Task: estimate the HSE result for Sn substituting for Ge (9-fold site) in Ta4Pt5Ge5 (P1) (1 in 10).
Answer: theoretical widest band gap in the vicinity of the Fermi level 1.625 eV and theoretical HOMO-LUMO gap 1.625 eV

Q: What does HSE give for a Vac_Mg^{×} center (8-fold site) in AlMg3Sr4 (P4/mmm) (32-atom cell)?
A: The density of electronic states g(E) within roughly 0.4 eV on either side of the Fermi level is 0.641 states/eV per atom.

Q: What does N12 give for In4Cu15FeMg4 (R3m)?
A: The density of electronic states g(E) within roughly 0.4 eV on either side of the Fermi level is 0.468 states/eV per atom, the electron spin polarization in an energy window around EF is -13.44 % and the maximum local spin moment is 2.291 μB.

Task: estimate the rev-vdW-DF2 result for GaAgP2Se5S (P1).
Answer: photon energy at which the absorption coefficient reaches 10 μm⁻¹ 1.802 eV, optical reflectance for 589 nm light 38.42 %, refractive index at 589 nm 3.941, 589 nm extinction coefficient 1.088, refractive index at 193 nm 2.063 and 193 nm extinction coefficient 2.497

Task: estimate the PBEsol+DMFT result for a Vac_Fe^{×} center in FeCa3N3 (P63/m) (28-atom cell).
Answer: max. long-lived d moment (PM state) 2.250 μB and highest instantaneous on-site magnetic moment of the d electrons 2.614 μB

Q: What does vdW-DF3-opt2 give for a Si_Ga^{×} center in Ga2CaBaSi2 (P63/mmc) (36-atom cell)?
A: The density of electronic states g(E) within roughly 0.4 eV on either side of the Fermi level is 0.376 states/eV per atom.

Task: estimate the GGA-PBEsol result for the (11-20) surface of BaSnO3 (R-3) (11.4 Å film).
Answer: surface energy γ 0.68 J/m2

Task: estimate the PET-OMAD-S (machine-learned potential) result for Au4Ca5Ge (P4/mmm) (remark: without LO-TO splitting).
Answer: highest phonon wavenumber at q = 0 (without LO–TO splitting) 206 cm-1

Task: estimate the r²SCAN result for a Li_i^{×} center in AlSc5N6 (Cmmm) (24-atom cell).
Answer: largest displacement of a host atom 0.444 angstrom

Task: estimate the r²SCAN result for GaZnCu6 (P-6m2).
Answer: lattice constant a 5.143 angstrom and c 4.191 angstrom

Task: estimate the HSE result for a Pt_Sc center in hexagonal delafossite CuScO2 (1 in 8).
Answer: lattice constant a 3.213 angstrom, c 11.42 angstrom, mean dopant-site bond length (CN = 6) 2.162 angstrom and volume change per atom 0.140 %

Task: estimate the r²SCAN result for the (100) surface of Nb2TiGe2 (P4/mbm) (6.7 Å film).
Answer: work function 4.04 eV